First-principles data

With r2SCAN+rVV10, we obtain for Ag3Cr(NH3)6(CN)6·2H2O (space group No. 2) a net spin moment of 0.07 μB per atom.
Calculations on SrLa2Mg (space group No. 71) with r2SCAN yield an Im ε_inter at ħω = 3 eV of 7.5 and an Im ε_inter at ħω = 5 eV of 2.6.